First-principles data

| compound | space group | functional | remark | result |
|---|---|---|---|---|
| Fe2O5 | No. 12 | r2SCAN | not the ground state; doubtful | G_Hill 71.41 GPa; aggregate Young's modulus Y (VRH) 177.6 GPa; isotropic Poisson ratio (VRH) 0.243; longitudinal sound speed in the polycrystalline material 6.890 km/s; transverse acoustic velocity vT in polycrystalline form 4.013 km/s; elastic Debye temperature θD 610.1 K |
| In4GaAsSb4 | No. 44 | PBEsol | - | G_Hill 22.74 GPa; aggregate Young's modulus Y (VRH) 58.63 GPa; isotropic Poisson ratio (VRH) 0.289; Vickers hardness (empirical model) 3.433 GPa; longitudinal sound speed in the polycrystalline material 3.684 km/s; transverse acoustic velocity vT in polycrystalline form 2.006 km/s |
| Cs2KRbTe2 | P-4m2 | PBEsol | - | G_Hill 4.56 GPa; aggregate Young's modulus Y (VRH) 12.17 GPa; stiffness matrix element C11 18.09 GPa; stiffness matrix element C12 10.17 GPa; stiffness matrix element C13 8.41 GPa |
| MgZr2Sn | No. 123 | PET-MAD-S 1.6 (machine-learned potential) | - | G_Hill 39.43 GPa; aggregate Young's modulus Y (VRH) 102.6 GPa; stiffness matrix element C11 120.2 GPa; stiffness matrix element C12 70.53 GPa; stiffness matrix element C13 70.29 GPa; stiffness matrix element C33 111.2 GPa |
| In7P2As2Sb3 | No. 119 | PBEsol | - | G_Hill 24.06 GPa; aggregate Young's modulus Y (VRH) 62.50 GPa; stiffness matrix element C11 89.17 GPa; stiffness matrix element C12 25.89 GPa; stiffness matrix element C13 40.89 GPa; stiffness matrix element C33 72.10 GPa |
| SrTeF6 | C2/m | SevenNet-l3i5 (machine-learned potential) | doubtful | G_Hill 16.92 GPa; aggregate Young's modulus Y (VRH) 44.48 GPa; isotropic Poisson ratio (VRH) 0.315; longitudinal sound speed in the polycrystalline material 4.625 km/s; transverse acoustic velocity vT in polycrystalline form 2.405 km/s; elastic Debye temperature θD 280.3 K |
| ordered Zr0.25Ti0.75F2 | No. 160 | PET-MAD-S 1.6+D3(BJ) (machine-learned potential) | - | G_Hill 26.56 GPa; aggregate Young's modulus Y (VRH) 67.60 GPa; stiffness matrix element C11 224.8 GPa; stiffness matrix element C12 50.88 GPa; stiffness matrix element C13 4.05 GPa; stiffness matrix element C33 38.91 GPa |
| K2PdS2 | No. 36 | revPBE0 | - | G_Hill 13.56 GPa; aggregate Young's modulus Y (VRH) 35.73 GPa; largest normal-mode wavenumber at the simulation cell's Brillouin-zone center 330.4 cm-1; isotropic Poisson ratio (VRH) 0.317; longitudinal sound speed in the polycrystalline material 3.984 km/s; transverse acoustic velocity vT in polycrystalline form 2.061 km/s |
| LuIn6GaN8 | P3m1 | PBEsol | - | G_Hill 53.06 GPa; aggregate Young's modulus Y (VRH) 141.1 GPa; stiffness matrix element C11 215.9 GPa; stiffness matrix element C12 105.3 GPa; stiffness matrix element C13 93.08 GPa |
| BaLaCd2Sn2 | No. 164 | MACE-MPA-0 (machine-learned potential) | - | G_Hill 19.76 GPa; aggregate Young's modulus Y (VRH) 49.32 GPa; stiffness matrix element C11 72.19 GPa; stiffness matrix element C12 19.44 GPa; stiffness matrix element C13 24.47 GPa; stiffness matrix element C33 32.61 GPa |
| Ba2LuAsO6 | No. 225 | PBEsol | - | G_Hill 95.90 GPa; aggregate Young's modulus Y (VRH) 238.6 GPa; stiffness matrix element C11 286.8 GPa; stiffness matrix element C12 89.54 GPa; stiffness matrix element C44 94.14 GPa |
| RbN3 | R-3m | PBEsol | - | G_Hill 4.00 GPa; aggregate Young's modulus Y (VRH) 11.06 GPa; stiffness matrix element C11 19.15 GPa; stiffness matrix element C12 9.55 GPa; stiffness matrix element C13 14.25 GPa |